First-principles data

## Rb3Ru2Cl9 (P63/mmc)
r²SCAN+rVV10 results
one-dimensional rms displacement of Rb atoms at 298 K: 0.159 Å
one-dimensional rms displacement of Ru atoms at 298 K: 0.110 Å
one-dimensional rms displacement of Cl atoms at 298 K: 0.142 Å

## BaMn3(P2O7)2 (P21/c)
r²SCAN+U results
one-dimensional rms displacement of Ba atoms at 298 K: 0.095 Å
one-dimensional rms displacement of Mn atoms at 298 K: 0.085 Å
one-dimensional rms displacement of P atoms at 298 K: 0.073 Å
one-dimensional rms displacement of O atoms at 298 K: 0.096 Å

## Sr2Sb2O5 (Pnma)
r²SCAN results
one-dimensional rms displacement of Sr atoms at 298 K: 0.094 Å
one-dimensional rms displacement of Sb atoms at 298 K: 0.091 Å
one-dimensional rms displacement of O atoms at 298 K: 0.110 Å

## Cs2SeCl6 (Fm-3m)
r²SCAN+rVV10 results
one-dimensional rms displacement of Cs atoms at 298 K: 0.155 Å
one-dimensional rms displacement of Se atoms at 298 K: 0.128 Å
one-dimensional rms displacement of Cl atoms at 298 K: 0.154 Å

## Ca4MgSe5 (R-3m)
r²SCAN+rVV10 results
one-dimensional rms displacement of Ca atoms at 298 K: 0.093 Å
one-dimensional rms displacement of Mg atoms at 298 K: 0.113 Å
one-dimensional rms displacement of Se atoms at 298 K: 0.089 Å

## YAu2Si2 (I4/mmm)
r²SCAN results
one-dimensional rms displacement of Y atoms at 298 K: 0.090 Å
one-dimensional rms displacement of Au atoms at 298 K: 0.102 Å
one-dimensional rms displacement of Si atoms at 298 K: 0.086 Å

## LaCu2Si2 (I4/mmm)
r²SCAN results
one-dimensional rms displacement of La atoms at 298 K: 0.068 Å
one-dimensional rms displacement of Cu atoms at 298 K: 0.091 Å
one-dimensional rms displacement of Si atoms at 298 K: 0.076 Å

## Rb3SbS3 (P213)
r²SCAN+rVV10 results
one-dimensional rms displacement of Rb atoms at 298 K: 0.167 Å
one-dimensional rms displacement of Sb atoms at 298 K: 0.153 Å
one-dimensional rms displacement of S atoms at 298 K: 0.159 Å

## Gd2Cl3 (C2/m)
r²SCAN+rVV10 results
one-dimensional rms displacement of Gd atoms at 298 K: 0.098 Å
one-dimensional rms displacement of Cl atoms at 298 K: 0.112 Å

## Mg5MnSb4 (P3m1)
r²SCAN+rVV10 results
one-dimensional rms displacement of Mg atoms at 298 K: 0.141 Å
one-dimensional rms displacement of Mn atoms at 298 K: 0.132 Å
one-dimensional rms displacement of Sb atoms at 298 K: 0.121 Å

## Ca2TaWO6 (P21/c)
r²SCAN+U results
one-dimensional rms displacement of Ca atoms at 298 K: 0.083 Å
one-dimensional rms displacement of Ta atoms at 298 K: 0.054 Å
one-dimensional rms displacement of W atoms at 298 K: 0.052 Å
one-dimensional rms displacement of O atoms at 298 K: 0.082 Å

## Sr2P2S6 (P21/c)
r²SCAN results
one-dimensional rms displacement of Sr atoms at 298 K: 0.121 Å
one-dimensional rms displacement of P atoms at 298 K: 0.100 Å
one-dimensional rms displacement of S atoms at 298 K: 0.119 Å

## Na5Tb4Si4O16F (I-4)
r²SCAN results
one-dimensional rms displacement of Na atoms at 298 K: 0.128 Å
one-dimensional rms displacement of Tb atoms at 298 K: 0.066 Å
one-dimensional rms displacement of Si atoms at 298 K: 0.066 Å
one-dimensional rms displacement of O atoms at 298 K: 0.090 Å
one-dimensional rms displacement of F atoms at 298 K: 0.102 Å

## garnet-type Sr3Y2Ge3O12
r²SCAN results
one-dimensional rms displacement of Sr atoms at 298 K: 0.080 Å
one-dimensional rms displacement of Y atoms at 298 K: 0.069 Å
one-dimensional rms displacement of Ge atoms at 298 K: 0.064 Å
one-dimensional rms displacement of O atoms at 298 K: 0.082 Å

## TaCl4 (C2/m)
r²SCAN+rVV10 results
one-dimensional rms displacement of Ta atoms at 298 K: 0.121 Å
one-dimensional rms displacement of Cl atoms at 298 K: 0.147 Å

## CaFeTeO6 (P-31c)
r²SCAN+U results
remark: Force constants that were fitted to randomly displaced supercells do give a clearly imaginary mode, which these waves may have missed
one-dimensional rms displacement of Ca atoms at 298 K: 0.088 Å
one-dimensional rms displacement of Fe atoms at 298 K: 0.072 Å
one-dimensional rms displacement of Te atoms at 298 K: 0.068 Å
one-dimensional rms displacement of O atoms at 298 K: 0.088 Å